CuAl3PN5 (space group P21) by DD-r2SCANH with spin-orbit coupling => calculated band-gap energy 4.5 eV
RuPdBe$_{2}$ (space group Pmma, #51) by PBEsol => magnetization M 0.0 Bohr magnetons per atom